First-principles data

crystal & symmetry & case & method & remark & result \\
\hline
gas-phase reaction Ir(hfac)(CO)2 + H2 → IrH(CO)2 + Hhfac & - & hfac: hexafluoroacetylacetonato & r2SCAN-D4//PBE0-D3(BJ) & not checked against measurements & reaction enthalpy at 298 K 194.5 kJ/mol \\
bare Cu(111) & - & ordered monolayer of the thiol C11H25NS (R-SH → RS* + ½ H2, R = 11-aminoundecyl), 3.64 molecules per nm², 1 per cell & optB88-vdW on rev-vdW-DF2 geometries & not checked against measurements; without the metal adatoms that real thiolates bind & reaction energy per molecule (from the uncoated surface and the gas, negative if favourable) -2.46 eV \\
wurtzite AlN alloyed with Mg and Si at 16.7% and 16.7% of the cation sites, respectively & - & stress-free, one quasi-random Al32Mg8Si8N48 cell, lowest unconstrained path found for polarization reversal in 48 formula units & HSE06 on r2SCAN+rVV10 geometries & not checked against measurements & switching barrier 79.9 meV per formula unit \\
the gas-phase dissociation Ni(C2Me2)(CO)2 → Ni(C2Me2)(CO) + CO & - & C2Me2: 2-butyne & PBE0-D3(BJ)//ωB97X-D3(BJ) & not checked against measurements & bond dissociation energy at 0 K 1.71 eV \\
CuBe & Pm-3m & - & RPBE & not checked against measurements & ballistic conductance per area (across the (001) plane) 1.11 ×10¹⁵ S/m²; ballistic conductance per area (across the (110) plane) 1.12 ×10¹⁵ S/m²; ballistic conductance per area (across the (111) plane) 1.19 ×10¹⁵ S/m²; ballistic conductance per area (mean over all planes) 1.14 ×10¹⁵ S/m² \\
4H-SiC with a nitrided SiO2 dielectric on its polar faces & - & C atom (bonded to 1 C at 1.67 Å and 4 Si at 1.78 to 1.89 Å; 1.7 Å from the defect's centre; 1.7 Å into the 4H-SiC from the interface at the Si face (0001) of 4H-SiC) at a C dangling bond (backed by three Si, a C adatom over a second-layer C) (charge +1; at the interface at the Si face (0001) of 4H-SiC) in a stack & PBEsol ΔSCF on HSE06 geometries & atoms' shifts narrowly missed their lab check; one small model of the interface & core-level C 1s binding-energy shift (relative to the mean line inside the 4H-SiC without the defect) 0.93 eV; initial-state part of the C 1s shift (relative to the mean line inside the 4H-SiC without the defect) 0.90 eV; final-state (screening) part of the C 1s shift (relative to the mean line inside the 4H-SiC without the defect) 0.03 eV \\
free-standing (011) slab of polar orthorhombic (Pca21) ZrO2 with 8 cation layers & - & polar axis c, with 3 HF taken up on each face per 38 Å² cell & r2SCAN+rVV10 & not checked against measurements & polar displacement in the film's middle as a share of the bulk's (along the bulk's direction) 67 %; polar displacement of the cations relative to the anions in the film's middle (in-plane magnitude) 0.202 Å; polar displacement of the cations relative to the anions in the film's middle (toward the positive face) 0.073 Å \\
carborundum & P63mc & interstitial H at the stacking fault (4,1) on (0001), 4H polytype, Zhdanov numbers counted towards the Si face, charge +1 & r2SCAN (VASP) & - & Bader charge of H (on the lowest site in or beside the fault) -0.1 e; shortest H-C distance (on the lowest site in or beside the fault) 1.114 Å; Bader charge of H (far from the fault) 0.0 e; shortest H-C distance (far from the fault) 1.114 Å \\
the gas-phase reaction CoCp(CO)(OH2) → CoCp(OH2) + CO & - & - & a collision-limit estimate on ωB97M-V//PBE0-D3(BJ) & not checked against measurements; a ground state's spin is unsure & log10 of an upper bound on the high-pressure rate constant in s⁻¹ (200 °C) 4.2; log10 of an upper bound on the high-pressure rate constant in s⁻¹ (300 °C) 6.5; log10 of an upper bound on the high-pressure rate constant in s⁻¹ (400 °C) 8.1 \\
amorphous Si3N4 surface with 4.3 F/nm² and 4.3 NH/nm² & - & etch step (*N)2SiF2 + HF(g) + HF(g) → (*N)SiF3 + *NH + HF(g) (HF breaking the Si-N back bond, with a second HF as the proton's relay; once the site has reacted with 1 HF), at the Si that starts bonded to F at 1.58, F at 1.58, N at 1.72 and N at 1.74 Å, whose 1.72 Å bond breaks, 1.16 nm² cell & r2SCAN+rVV10 & one patch of a glass that a learned potential made; one site of one small amorphous model; the saddle covers only part of the step; the surface is metastable, as it has a lower form & zero-point correction to the activation barrier (from the adsorbed state) -0.04 eV; zero-point correction to the transition-state energy (relative to the separated reactants) 0.11 eV \\
surface reaction cyclo[CH2CH2CH2CHCH](ads) → cyclo[CH2CH2CHCHCH](ads) + H(ads) on NiSi(111) with mixed Ni/Si termination & - & - & optB88-vdW//rev-vdW-DF2 & not checked against measurements & reaction energy (each species adsorbed separately) -0.57 eV \\
amorphous SiO2 with an OH coverage of 4.1 nm⁻² & - & etch step (*O)3Si(OH) + HF(g) + NH3(g) → (*O)2SiF(OH) + *OH + NH3(g) (HF breaking the Si-O back bond, with NH3 as the proton's relay), at a site where one Si atom starts bonded to O at 1.60, O at 1.63, O at 1.64, O at 1.64 Å, 1.45 nm² cell & HSE06-D3(BJ)//r2SCAN+rVV10 & r2SCAN+rVV10 missed its lab check on barriers; a higher saddle may lie on the way; one patch of a glass that a learned potential made; one site of one small amorphous model; the saddle covers only a later part of the step; the surface is metastable, as it has a lower form & activation barrier (from the adsorbed state) 0.89 eV; transition-state energy (relative to the separated reactants) -0.86 eV \\
monoclinic gallium sesquioxide & - & point defect Sc(Ga), octahedral Ga site, neutral, 1e20 defects/cm³, averaged over directions & PBEsol (partly with r2SCAN force constants) + T-matrix and Boltzmann transport & the same calculation in r2SCAN missed its lab check; probably a little high, from the phonon mesh & reduction of the lattice thermal conductivity at 300 K 2.9 %; added thermal resistivity at 300 K 1.7 m K/kW \\
amorphous ternary oxide containing indium and gallium in a mole ratio of 3 to 1 & - & O atom (bonded to 3 In and 1 Ga; 3.67 Å from the defect) at interstitial H (charge -1; as a hydroxyl; nearest metals In at 2.6 Å, In at 2.7 Å, In at 2.8 Å, In at 2.9 Å and In at 3.1 Å) & r²SCAN & such values missed their lab check; a learned potential made the glass; it may ionize in a larger cell; metals trap two of the electrons, and in HSE06 such forms are almost never as stable as charge +1 & quadrupole coupling C_Q of ¹⁷O 3.45 MHz; field-gradient asymmetry η 0.39 \\
N vacancy with added H near the interface of pseudomorphic Al0.25Ga0.75N on GaN(0001) & - & 1.6 Å into the GaN from interface 1, the Ga face, (0001), of GaN against Al0.25Ga0.75N & HISS & one site in one model; not checked against measurements & binding energy (positive if bound) relative to a free H atom (charge 0 before and after) 2.38 eV; binding energy (positive if bound) relative to a free H atom (Fermi level at the CBM of GaN) 1.98 eV \\
a-In–Ga–Zn–O with cation ratio In:Ga:Zn = 1:1:2 & - & In atom (bonded to 5 O; to 6 O without the defect; 3.31 Å from the defect) at interstitial H (charge +1; as a hydroxyl; nearest metals Ga at 2.4 Å, Zn at 2.5 Å, Ga at 3.2 Å, In at 3.3 Å and In at 3.6 Å) & r²SCAN & such values missed their lab check, which had only other elements; a learned potential made the glass & quadrupole coupling C_Q of ¹¹⁵In 298 MHz; field-gradient asymmetry η 0.19 \\
dissociation of adsorbed TiHNF into adsorbed TiHN and F on the N/Ti-terminated TiN(100) surface & - & - & r2SCAN+rVV10//rev-vdW-DF2 & this method puts whole depositions too far uphill & reaction energy (each species adsorbed separately) 1.24 eV \\
first transition state in the aqueous cleavage of the Si-Si bond of Si(SiH3)2(OH)-SiH3 (a cluster model of silicon) by HF2⁻ & - & 1 further explicit water, etchant at 1 mol/L, associative path; at this point: Si-F forms & B3LYP-D4/C-PCM & - & Si-Si distance (bond to the leaving group) 2.347 Å; magnitude of the imaginary frequency 113 cm-1; Si-F distance (forming bond) 2.121 Å; angle between the forming bond and the bond to the leaving group 88 degrees \\
RuCp2 adsorbed on Al-terminated RuAl(100) precovered with 14.9 Al per nm² & - & 1.61 nm² cell & RPBE//rev-vdW-DF2 & the same calculation in rev-vdW-DF2 missed its lab check on clean surfaces; the layer is metastable & adsorption energy (negative if bound) 0.43 eV \\
2×1-reconstructed Si(100) slab with both atoms of every dimer singly H-terminated & - & C atom (in C5H13AlO; bonded to 3 H and Al; one of 2 alike) of reacted AlMe2(OiPr) (inserted into a surface Si-Si bond), coverage 0.85 per nm² & r2SCAN+rVV10 & other products may be lower & shortest bond length C-H 1.09 Å; longest bond length C-H 1.10 Å; bond length C-Al 1.97 Å; height above the adsorbate-free surface's top heavy atom 3.2 Å \\
a-In–Ga–Zn–O with cation ratio In:Ga:Zn = 2:1:2 & - & O atom (of a hydroxyl; neighbours Ga at 1.90 Å (which has 4 O), Zn at 2.06 Å (4 O), Zn at 2.24 Å (5 O); H at 1.008 Å; 1.01 Å from the defect) at interstitial H (charge -1; as a hydroxyl; nearest metals Zn at 2.3 Å, Ga at 2.5 Å, Ga at 2.5 Å, Zn at 2.6 Å and Zn at 2.8 Å) & HSE06 on r2SCAN geometries & such values missed their lab check; a learned potential made the glass; metals trap two of the electrons, and in HSE06 such forms are almost never as stable as charge +1; the sign means little, as η is near 1 & quadrupole coupling C_Q of ¹⁷O 4.10 MHz; field-gradient asymmetry η 0.88 \\
gas-phase dissociative ionization e⁻ + MgCl(OiPr) → MgCl⁺ + OiPr + 2 e⁻ & - & - & r2SCAN-D4//ωB97X-D3(BJ) & not checked against measurements & thermochemical threshold energy at 0 K 11.63 eV \\
otherwise clean Si(001)-(2×1) with a Ge top layer & - & reaction SiHCl2* → SiHCl* + Cl* (decomposition of an adsorbed fragment; the group's Cl moves to a surface Ge atom that is three or more bonds from its site, and its Si atom bonds to a surface Ge atom that is two bonds from its site) at the two atoms of one dimer (Ge-SiHCl2 and Ge-H), 2.36 nm² cell & r2SCAN+rVV10 & - & Cl-Ge distance at the transition state (a bond that the reaction forms) 2.40 Å; Si-Ge distance at the transition state (a bond that the reaction forms) 2.84 Å; Si-Cl distance at the transition state (a bond that the reaction breaks) 2.59 Å; lower bound on the transition state's imaginary frequency 185 cm-1 \\
interstitial H in a non-crystalline In-Ga-Zn mixed oxide (In:Ga:Zn = 4:1:1 by moles of metal) & - & - & DD-PBE0 & a learned potential made the glass; not checked against measurements; some of its traps are shallow in r2SCAN, and may ionise in a larger cell & standard deviation over sites of the transition level (+1/-1) 0.19 eV; standard deviation over sites of the transition level (+1/-1, after any downhill hop at each charge) 0.19 eV \\